First-principles data

## MoGaO<sub>3</sub> (P2<sub>1</sub>/m)
DFT-r2SCAN results
remark: not the ground state
average bond length from Ga to its 5 closest atoms: 1.942 Å

## Y<sub>2</sub>Ag<sub>4</sub>GaSi<sub>3</sub> (Amm2)
DFT-r2SCAN results
average bond length from Ga to its 5 closest atoms: 2.553 Å